Fm-3m CaO(100) on R-3m GaGeTe(0001) by r2SCAN+rVV10 with HSE06 band edges -> band offset VBM(CaO) − VBM(GaGeTe) -0.846 eV, band offset CBM(CaO) − CBM(GaGeTe) 3.66 eV